Calculated properties

Crystal	Symmetry	System	Functional	Remark	Result
porous organosilicate glass (SiCOH) with two methyl groups to three Si (modelled as Si27C18O45H54)	-	reaction Si-CH3 + H2 → Si-H + CH4 of one molecule with one Si-CH3 bond, at one 1.84 Å bond picked for a low transition state, with the attacked Si bonded to 3 O and 1 C, and the leaving C to 3 H and 1 Si at angles of 109°, 111° and 112° to the bond	transition-state theory on r2SCAN+rVV10	not checked against measurements; the glass is a bond-switching model; other bonds change too; no tunnelling or back reaction	log₁₀(k$_0$/s⁻¹) at 900 °C, with the zero-point term absorbed into the prefactor k$_0$ 8.9
rhodium aluminide (RhAl)	Pm-3m	anti-site disordering, long-range order parameter 0.00, where 1 is ordered and 0 random	LDA on PBEsol geometries	the lattice partly rebuilt itself on relaxing; a cell changed shape, which a film might not allow; not fully relaxed	g(E$_F$), electronic density of states per atom at the Fermi level 0.51 states/(eV atom); energy per atom relative to the perfect crystal 0.448 eV/atom
beta-trisilicon tetranitride	P6$_3$/m	Os at the Si position, net spin 1 μB at charge -1 and 0 μB at charge -2, in a metastable form at charge -2	r2SCAN	one charge is never the lowest (negative U); a lower electronic state was found; such energies were too low in their lab check	photon energy of vertical emission on electron capture at charge -1, if radiative 0.25 eV; vertical photoionization energy for electron emission from charge state -2 1.79 eV; classical (Franck-Condon) emission energy for radiative hole capture at charge -2 3.20 eV; vertical optical ionization energy, hole to the valence band, initial charge state -1 4.74 eV
interstitial oxygen in amorphous InGaZnO$_4$	-	at a site where it rests at charge 0 as a peroxide ion, with O bonded to In at 2.15 Å, Ga at 2.20 Å, In at 2.30 Å, and O bonded to Ga at 1.95 Å, Zn at 2.13 Å, Fermi level at the conduction band minimum, against ½O2	HSE06	a learned potential made the glass; not checked against measurements, and a related check on crystals missed; one site in one model	ΔE$_f$ (charge 0) 0.90 eV
polar orthorhombic (Pca21) Hf$_{0.5}$Zr$_{0.5}$O$_2$ with Er on 12.5% of the cation sites and compensating vacancies on 3.12% of the O sites	-	stress-free, one quasi-random Hf14Zr14Er4O62 cell, uniform polarization reversal with the polar and spacer layers swapping roles	r2SCAN	not checked against measurements	energy barrier to polarisation reversal, ΔE$_b$ 37.3 meV per formula unit; E$_{reversed}$ − E$_{initial}$ (dopants fixed in place) 37.1 meV per formula unit; half of the polarisation reversal 2P_s along the c-axis 36.9 μC cm⁻²
wz-Al$_{0.75}$Sc$_{0.25}$N with Ti and compensating vacancies on 12.5% and 4.17% of the cation lattice sites, respectively	-	stress-free, one quasi-random Al28Sc12Ti6N48 cell	r2SCAN	-	static dielectric tensor component ε$_{11}$ = ε$_{22}$ at constant strain (3 ∥ c) 10.45; static dielectric constant parallel to c at constant strain, ε$_∥$^S 19.80
isolated neutral Fe–Sb atom pair	-	lowest electronic state found, relative to the separate atoms	scalar-relativistic ωB97M-V	not checked against measurements	E$_{int}$ at R = 1.3 Å 43.82 eV; E$_{int}$ at R = 1.4 Å 28.55 eV; E$_{int}$ at R = 1.5 Å 18.25 eV; E$_{int}$ at R = 1.6 Å 11.30 eV; E$_{int}$ at R = 1.8 Å 3.754 eV; E$_{int}$ at R = 2 Å 0.508 eV
gas-phase dissociative ionization e⁻ + MoCp(CO)3 → MoCp(CO)2⁺ + CO + 2 e⁻	-	-	PBE0-D3(BJ)//ωB97X-D3(BJ)	not checked against measurements; a ground state's spin is unsure	thermochemical threshold at 0 K 9.12 eV
hafnium zirconate (HfZrO$_4$)	P2$_1$	As at the O position, an ordered alloy, on the 2a site with 2 Zr + 1 Hf + 1 O neighbours at a mean 2.21 Å	DD-RSH-CAM	an unsure finite-size correction; this method missed its lab check	(7+/5+) CTL above the VBM 2.81 eV; (7+/5+) CTL below the CBM 3.93 eV
wurtzite CoO(0001) with 5.7 bridging OH per nm² (a model of cobalt's native oxide)	-	reaction [C4H9S]* + Hf(NMe2)4 → NMe2* + [C4H9S]Hf(NMe2)3 (Hf(NMe2)4 = tetrakis(dimethylamido)hafnium) at a full inhibitor layer of butanethiol (bound by BuSH + OH* → C4H9S* + H2O; 5.7 per nm²), less one molecule per cell,, 1.40 nm² cell, gas at 10 Pa	transition-state theory on HSE06-D3(BJ)//r2SCAN+rVV10	not checked against measurements; from a constrained structure, not a true saddle; with estimated vibrations	base-10 logarithm of the unimolecular rate constant from the adsorbed state in s⁻¹ at 250 °C -40.3
gas-phase reaction TaH3Cp2 → TaH3Cp + Cp	-	-	a collision-limit estimate on CCSD(T)//PBE0-D3(BJ) with Lindemann falloff	not checked against measurements	log10 of the upper limit to the rate constant in s⁻¹ at 300 °C in 100 Pa of N$_2$ -21.3
dissociation of an adsorbed C6 chain into CCCC* and C2* on the Si-terminated NiSi$_2$(111) surface	-	chain-C6: a chain of bare carbon atoms	optB88-vdW//rev-vdW-DF2	not checked against measurements; the surface itself rearranges	energy change of the surface reaction, each species adsorbed on its own 1.29 eV